Simulation summary

| Compound | Symmetry | Theory | Result |
|---|---|---|---|
| Ba2LaNpO6 | P2_1/c | r2SCAN shifted to the HSE06 gap | refractive index at long wavelengths 1.97; electronic permittivity 3.86; refractive index at 589 nm 2.00; birefringence at long wavelengths 0.019; birefringence at 589 nm 0.020; Abbe number 38 |
| half-Heusler ScPtSb | - | r2SCAN shifted to the HSE06 gap | refractive index at long wavelengths 3.88; electronic permittivity 15.1; refractive index at 589 nm 4.93; onset of direct absorption at 1 per μm 1.33 eV; calculated onset above band gap 0.38 eV; onset of direct absorption at 10 per μm 1.68 eV |
| Bi2PaMoO8 | Cmmm | r2SCAN shifted to the HSE06 gap | refractive index at long wavelengths 2.41; electronic permittivity 5.79; refractive index at 589 nm 2.64; birefringence at long wavelengths 0.227; birefringence at 589 nm 0.224; onset of direct absorption at 1 per μm 2.30 eV |
| RbFe2S3 | Cmcm | r2SCAN shifted to the HSE06 gap | refractive index at long wavelengths 2.39; electronic permittivity 5.71; refractive index at 589 nm 2.72; birefringence at long wavelengths 0.437; birefringence at 589 nm 0.631; onset of direct absorption at 1 per μm 2.50 eV |